DFT results

At the r²SCAN shifted to the HSE06 gap level, HgPb2BaF8 in Pmmm, no. 47 shows a refractive index at 589 nm (along a) of 1.75, a refractive index at 589 nm (along b) of 1.76 and a refractive index at 589 nm (along c) of 1.76. According to DFT (r2SCAN), Sn2BiAgS4 in P2/m, no. 10 has a mean Bader basin volume (Ag) of 19.4 Å³, a mean Bader basin volume (Bi) of 22.5 Å³, a mean Bader basin volume (Sn) of 21.6 Å³ and a mean Bader basin volume (S) of 25.4 Å³. According to hybrid DFT (HSE06), Ac3NdCs4S8 in R-3m, no. 166 (remark: 4f levels left out) has a theoretical band gap of 3.4 eV. At the DFT (r2SCAN) level, Ir4BaSe8 in C2/m, no. 12 shows a mean Bader basin volume (Ba) of 27.4 Å³, a mean Bader basin volume (Ir) of 17.7 Å³ and a mean Bader basin volume (Se) of 22.6 Å³.